First-principles data

At the transition-state theory on ωB97M-V//r²SCAN+rVV10 level, the reaction AlMe3 → AlMe2* + Me* (AlMe3 = trimethylaluminium) at a full inhibitor layer of bis(dimethylamino)dimethylsilane (bound by SiMe2(NMe2)2 + H* → SiC4H12N* + C2H7N; 1.8 per nm²), less one molecule per cell, on amorphous Al2O3 with 7.2 OH per 100 Å² of surface (surface cell area 1.11 nm², p = 10 Pa) (remark: not checked against measurements; one patch of a glass that a learned potential made; the slab has a lower form; with estimated vibrations) shows a log10 of the rate constant of the reaction from the adsorbed state in s⁻¹ (250 °C) of 9.4.